First-principles data

r2SCAN+rVV10 predicts that the band of the bend of CH bonded to two C and Ir (mixed with the C-C stretch of CH bonded to two C and Ir; the highest in wavenumber of 5 such; 2 modes per cell) at the reacting site before the step C5H5* + H* → CpH (earlier: CpH dissociates at a bond to H) on bare Ir(111) (1.0 nm² cell) has an assigned motion's contribution to the vibrational band of 59 %.
r2SCAN+rVV10 gives the band of the bend of OH bonded to Si (mixed with the Si-O stretch of OH bonded to Si; motion of the slab's own bonds; the higher in wavenumber of 2 such; 2 modes per cell) at the reacting site before the step O-SiMe3* + Sn(NMe2)4 → O-Sn(NMe2)3* + SiMe3(NMe2) (earlier: SiMe3(NMe2) binds at O-H and loses NMe2 as HNMe2) on hydroxylated α-cristobalite SiO2(101) (single silanols, 4.9 OH/nm²) (1.6 nm² cell) an assigned motion's contribution to the vibrational band of 54 %.
r2SCAN+rVV10 predicts that the band of the antisymmetric deformation of CH3 bonded to O (mixed with the umbrella of CH3 bonded to O; 4 modes per cell) at the reacting site after the step O-H* + SiPh(OMe)3 → O-SiPh(OMe)2* + MeOH on hydroxylated α-Al2O3(0001), with 15.3 bridging OH per nm² (1.4 nm² cell) (remark: the product may have lower forms) has an assigned motion's contribution to the vibrational band of 75 %.
r2SCAN+rVV10 predicts that the band of the antisymmetric Hf-O stretch of O bonded to three Hf and Mo (mixed with the antisymmetric Mo-F stretch of F bonded to Hf and Mo; the lower in wavenumber of 2 such; one mode per cell) at the reacting site after the step O-H* + MoF6 → O-MoF5* + HF on OH-covered monoclinic HfO2(-111) (2.3 terminal OH nm⁻², 2.3 bridging OH nm⁻²) (1.3 nm² cell) (remark: other bonds also changed, which the equation doesn't show; the product may have lower forms; less sure, as it couples to atoms that were held) has an assigned motion's contribution to the vibrational band of 46 %.
r2SCAN+rVV10 predicts that the band of the bend of OH bonded to Al and In (mixed with the bend of OH bonded to Ga and In; the higher in wavenumber of 2 such; one mode per cell) at the reacting site after the step O-H* + O-AlCl2* → (O)2AlCl* + HCl (earlier: AlCl3 monomer binds at O-H and loses Cl as HCl) on a-InGaZnO4 surface at a coverage of 6.9 OH/nm² (1.2 nm² cell) (remark: one small patch, and a learned potential made the glass; other bonds also changed, which the equation doesn't show; the product may have lower forms) has an assigned motion's contribution to the vibrational band of 60 %.
r2SCAN+rVV10 gives the band of the rock of NH2 bonded to Si (mixed with the antisymmetric Si-N stretch of NH bonded to two Si; 4 modes per cell) at the reacting site before the step N-H* + HfCl4 → N-HfCl3* + HCl on (0001) surface of β-Si3N4 bearing 6.0 NH2 and 6.0 NH per square nanometer (1.5 nm² cell) (remark: less sure, as it couples to atoms that were held) an assigned motion's contribution to the vibrational band of 71 %.
r2SCAN+rVV10 gives the band of the skeletal bend at C bonded to O and W (mixed with the skeletal bend at C bonded to O, two Ru and W; skeletal bend at W bonded to five C and four Ru; the lower in wavenumber of 2 such; 2 modes per cell) at the reacting site after the step W(CO)6 → W(CO)5* + CO* on bare Ru(0001) (1.0 nm² cell) (remark: the product may have lower forms) an assigned motion's contribution to the vibrational band of 30 %.
r2SCAN+rVV10 gives the band of the umbrella of CH3 bonded to C (mixed with the wag of CH2 bonded to C and N; one mode per cell) at the reacting site after the step Ge-H* + Hf(NEtMe)4 → Ge-NEtMe* + HfH(NEtMe)3 on 2×1-reconstructed (100) face of germanium with one hydrogen atom chemisorbed on every dimer atom (1.3 nm² cell) (remark: the product may have lower forms) an assigned motion's contribution to the vibrational band of 69 %.